Calculated properties

Ag2BiAsO6 (C2), +2.4% uniaxial strain along [100] by DFT-LDA => average volume per atom 13 Å³/atom
VPtS3Te (P3m1) by PBEsol+SOC => DOS near EF (about ±0.2 eV) 0.437 states/eV per atom, largest atomic spin magnetic moment 1.181 μB, max. abs. orbital moment on a single atom 0.020 μB
Cd3HgBe2Te6 (P3m1) by r2SCAN meta-GGA => ΔEf -0.4 eV atom⁻¹
LiIrBiAsO6 (R3) by DFT (PBEsol) => ΔEf -1.3 eV atom⁻¹
rhombohedral CuMg2Sr (#160) by DFT (PBEsol) => ΔEf 0.0 eV atom⁻¹
rhombohedral AuCsF6 (#166), +1% biaxial strain in the (0001) plane by r2SCAN meta-GGA => lowest Γ-point phonon frequency excluding acoustic modes (imaginary reported as negative) -35.72 cm⁻¹
monoclinic CrTiNa2S4 (#10) by r2SCAN meta-GGA (remark: doubtful: the cells may be in different spin or electronic states, so their differences needn't come from the stated change) => DOS near EF (about ±0.2 eV) 0.309 states/eV per atom
hexagonal AgBa2LiAs2 (#187) by PET-OMAD-S+D3(BJ) (machine-learned potential) => ΔEf -0.9 eV atom⁻¹
triclinic AsPO2F2 (#1) by r2SCAN+D3(BJ) => average volume per atom 15 Å³/atom
trigonal PtLiKF6 (#149) by SevenNet-0 (machine-learned potential) => bulk modulus B0 28 GPa
SrMg4Sc (F-43m), +0.8% uniaxial strain along [110] by BEEF-vdW => average volume per atom 27 Å³/atom
NiAs-type AlAs (P63/mmc), +1% uniaxial strain along [0001] by r2SCAN meta-GGA => DOS near EF (about ±0.2 eV) 0.174 states/eV per atom, average Fermi velocity 6.728 10⁵ m/s, strain energy 0.797 meV per atom, applied uniaxial stress (σ > 0 for tension) 1.151 GPa